Formula	Symmetry	Case	Functional	Remark	Result
Co2Cu5	C2/m, #12	(001)-oriented surface, 7.6 Å film	vdW-DF-cx	doubtful: it includes the strain energy of another functional's geometry	surface energy 3.37 J/m2
AgPb4	Ccce	-	DFT-PBEsol	-	density of states within about 0.4 eV of the Fermi level 0.458 states/eV per atom
La3CoBi	R-3m	In substituting for Bi, 1 in 7	vdW-DF3-opt1	-	density of states within about 0.4 eV of the Fermi level 0.894 states/eV per atom
fluorite-type CoSi2	Fm-3m, #225	substitutional Re on the Si site, 1 in 16	rev-vdW-DF2	doubtful: it includes the strain energy of another functional's geometry	substitution energy 0.57 eV
NbCoAl	Pnma, #62	(010)-oriented surface, 5.8 Å film	DFT-r2SCAN	-	surface energy 2.32 J/m2
NaVF4	P2_1/c, #14	-	DFT-PBEsol	-	largest spin moment on one atom 1.584 μB
CaTcF6	Fm-3m, #225	(110)-oriented surface, 8.8 Å film	DFT (LDA)	-	density of states within about 0.2 eV of the Fermi level 1.835 states/eV per atom
L12 VRh3	-	substitutional Y on the vanadium site, 1 in 8	DFT-PBEsol	-	substitution energy -0.12 eV